formula  case  theory  remark  result
low-density a-InGaZnO₄ (ρ = 5.24 g/cm³)  O atom (bonded to 2 In and 1 Zn at 2.00 to 2.18 Å), defect-free, melt-quenched sample 2  LAK on r²SCAN geometries  such values missed their lab check; a learned potential made the glass  ¹⁷O quadrupole coupling C_Q (eQV_zz/h) 5.09 MHz
amorphous In-Ga-Zn oxide (In:Ga:Zn = 5:1:6)  O atom (bonded to 3 In and 1 Zn at 2.00 to 2.24 Å), defect-free, quenched sample 1  DFT-r2SCAN  such values missed their lab check; a learned potential made the glass  ¹⁷O quadrupole coupling C_Q (eQV_zz/h) -2.11 MHz; electric field gradient asymmetry parameter 0.79